We ran r2SCAN meta-GGA on ZrPd14In (space group P4/mmm) and found that its Drude plasma frequency is 3.94 eV, its rms Fermi velocity ⟨v_F²⟩^(1/2) is 3.23 ×10⁵ m/s, its ρλ is 12.3 ×10⁻¹⁶ Ω m², its lowest Drude plasma frequency is 3.50 eV, its maximum plasma energy ħω_p is 4.14 eV and its product of resistivity and electron mean free path along the most favourable axis is 11.6 ×10⁻¹⁶ Ω m².

When tetragonal intermetallic Sr<sub>2</sub>CuAu<sub>3</sub>Sn<sub>4</sub> (space group P-4m2) is calculated with r2SCAN meta-GGA, the Drude plasma frequency is 5.20 eV, the rms Fermi velocity ⟨v_F²⟩^(1/2) is 8.43 ×10⁵ m/s, the ρλ is 15.7 ×10⁻¹⁶ Ω m², the lowest Drude plasma frequency is 4.57 eV, the maximum plasma energy ħω_p is 5.49 eV and the product of resistivity and electron mean free path along the most favourable axis is 13.8 ×10⁻¹⁶ Ω m².

We ran r2SCAN meta-GGA on orthorhombic calcium gold silicide (CaAu<sub>2</sub>Si) (space group Cmcm) and found that its Drude plasma frequency is 3.86 eV, its rms Fermi velocity ⟨v_F²⟩^(1/2) is 6.41 ×10⁵ m/s, its ρλ is 22.4 ×10⁻¹⁶ Ω m², its lowest Drude plasma frequency is 3.69 eV, its maximum plasma energy ħω_p is 4.14 eV and its product of resistivity and electron mean free path along the most favourable axis is 18.0 ×10⁻¹⁶ Ω m².

When BaPt2As2 (space group P21/m) is calculated with r2SCAN meta-GGA, the Drude plasma frequency is 3.95 eV, the rms Fermi velocity ⟨v_F²⟩^(1/2) is 4.84 ×10⁵ m/s, the ρλ is 17.0 ×10⁻¹⁶ Ω m², the lowest Drude plasma frequency is 2.25 eV, the maximum plasma energy ħω_p is 4.69 eV and the product of resistivity and electron mean free path along the most favourable axis is 12.2 ×10⁻¹⁶ Ω m².